Calculated properties

PET-OMat-S (machine-learned potential) run on PtPdCo4 [F-43m] finished: G_VRH = 71.44 GPa, Hill Young's modulus EH = 187.9 GPa, elastic modulus C11 = 246.5 GPa, elastic modulus C12 = 131.0 GPa, elastic modulus C44 = 82.33 GPa, ω_max(Γ) of the simulation cell = 363.2 cm^-1
hybrid DFT (HSE06) run on hexagonal LuAu4Sn [P6/mmm] finished: ΔEf = -0.41 eV/atom
DFT (r2SCAN) run on tetragonal LuInV2O8 [I-4] finished: ΔEf = -2.73 eV/atom
PET-OMat-S (machine-learned potential) run on tetragonal Mg2LiNi [P4/mmm] finished: atomic volume = 15.9 Å3/atom
DFT-PBEsol run on rhombohedral Rb3AuSeS [R3c], constrained to the K3AuSeS lattice (remark: without LO-TO splitting) finished: highest phonon wavenumber at q = 0 (without LO–TO splitting) = 358 cm^-1
DFT (r2SCAN) run on triclinic Bi2Sb4O8S [P-1] finished: atomic volume = 18.8 Å3/atom
DFT-PBEsol run on delta′-niobium nitride [P63/mmc], +0.8% [0001] uniaxial strain finished: resistivity ρ at 300 K = 15.5 micro-ohm cm [measured: unstrained NbN (cubic, Fm-3m): resistivity 58 μΩ cm]
hybrid DFT (HSE06) run on monoclinic Pb3Se4 [C2/m] finished: density of states within about 0.2 eV of the Fermi energy = 0.408 states/eV per atom
DFT (r2SCAN) run on rhombohedral LuZnAsO [R-3m] finished: atomic volume = 16.7 Å3/atom
hybrid DFT (HSE06) run on LiCuGa2Se2S2 [C2] (remark: doubtful: two programs disagree under PBEsol) finished: shortest Ga–neighbor distance in the first coordination shell = 2.303 Å
PBEsol+DMFT run on cubic Nb6SbAl [Pm-3], constrained to the Nb6WAl lattice finished: calculated E_gap = 0.00 eV
HSE06+D3(BJ) run on monoclinic ordered NbS1.25Se0.75 [Cm] finished: calculated E_gap = 0.00 eV